| crystal | symmetry | case | theory | result |
|---|---|---|---|---|
| monoclinic Cl1 H1 K2 O1 | P2₁/m, No. 11 | ε_[001] = +2%, uniaxial | r2SCAN | E(ε) − E(0) 0.802 meV atom⁻¹; axial stress under uniaxial loading (tensile positive) 0.621 GPa |
| trigonal Ga2 N1 P1 | P3m1, No. 156 | (10-10) biaxial strain, ε = +1.2% | r2SCAN | E(ε) − E(0) 3.354 meV atom⁻¹; average in-plane normal stress (+ tensile, − compressive) 2.850 GPa |